First-principles data

At the TASK level, the La_Si defect near the polar-face SiO2/4H-SiC interface (0.9 Å into the 4H-SiC from interface 2, the C face, (000-1), of 4H-SiC against SiO2, at a site bonded to 4 C) (remark: one site in one model; includes a wider rearrangement of the stack; not converged with the cell's size) shows an effective correlation energy U (charge -1) of 1.61 eV.